Calculated properties

Ir [Fm-3m], substitutional-interstitial Al-N pair (Al on the Ir site), 108-site supercell, 1.79 Å apart, sharing no host neighbours, N beside 3 Ir by DFT-r2SCAN → shortest N-Ir distance 1.93 Å